Calculations on B2NP [#8] with HSE06@PBE yield a calculated band-gap energy of 1.64 eV.

Calculations on the scandium lanthanum nitride Sc3LaN [#221] with DFT (PBE) yield a near-Fermi-level density of states (DOS, window half-width ≈ 0.2 eV) of 1.244 states/eV per atom.

Calculations on the Ta-Al compound TaAl [#123] with DFT (PBEsol) yield a volume of 16.4 Å^3/atom.

Calculations on an ultrathin sheet of platinum diselenide (biaxial strain ε∥ = +1.2%) with r2SCAN meta-GGA yield an E_vac − E_VBM of 6.02 eV.